Simulation summary

When a (10-10)-oriented surface of dihafnium sulfide in P6_3/mmc (slab thickness = 5.9 Å) is calculated with revPBE, the vacuum work function is 3.86 eV.

When ordered Bi2Te0.5S1.5Se in P2/m is calculated with optB88-vdW, the heat of formation is -0.45 eV per atom.

When SnSi2Ge3 in Imm2 is calculated with r2SCAN, the calculated maximum bandgap in the neighbourhood of the Fermi energy is 0.316 eV and the calculated energy gap between occupied and unoccupied states is 0.316 eV.

We ran PBE+D3(BJ) on a neutral C vacancy defect (site 3 of 6) in SnSi5C6 in P3m1 (36 atoms per supercell) (remark: doubtful) and found that its net spin magnetic moment per cell is 0.395 μ_B and its maximum local spin moment is 0.100 μ_B.